Zr$_4$Ni$_3$As$_8$ in P$\bar{4}$m2 was studied in r²SCAN, where its reflectance (450 nm) equals 54 %, its reflectance (550 nm) equals 54 %, its reflectance (633 nm) equals 59 % and its reflectance (650 nm) equals 59 %.
Within r²SCAN, Sc$_3$Zr$_3$RuBi$_2$ in P$\bar{6}$2m is found to have a reflectance (450 nm) of 46 %, a reflectance (550 nm) of 47 %, a reflectance (633 nm) of 50 % and a reflectance (650 nm) of 51 %.
RhIrZn$_2$ in Fm$\bar{3}$m was studied in r²SCAN, where its reflectance (450 nm) equals 50 %, its reflectance (550 nm) equals 45 %, its reflectance (633 nm) equals 45 % and its reflectance (650 nm) equals 48 %.
Within r²SCAN+rVV10, Ba2SrPt4Sb3 in P-4m2 is found to have a reflectance (450 nm) of 38 %, a reflectance (550 nm) of 43 %, a reflectance (633 nm) of 51 % and a reflectance (650 nm) of 52 %.
Within r²SCAN, La$_2$IrZnC in P4/mmm is found to have a reflectance (450 nm) of 46 %, a reflectance (550 nm) of 55 %, a reflectance (633 nm) of 59 % and a reflectance (650 nm) of 60 %.
Sc$_3$Zr$_2$Al$_3$ in Immm was studied in r²SCAN, where its reflectance (450 nm) equals 52 %, its reflectance (550 nm) equals 56 %, its reflectance (633 nm) equals 59 % and its reflectance (650 nm) equals 58 %.
CaYPd$_4$In$_2$ in P$\bar{6}$m2 was studied in r²SCAN, where its reflectance (450 nm) equals 43 %, its reflectance (550 nm) equals 45 %, its reflectance (633 nm) equals 60 % and its reflectance (650 nm) equals 64 %.
Within r²SCAN+U, Ba$_2$NiTaO$_6$ in Fm$\bar{3}$m is found to have a reflectance (450 nm) of 8 %, a reflectance (550 nm) of 5 %, a reflectance (633 nm) of 1 % and a reflectance (650 nm) of 1 %.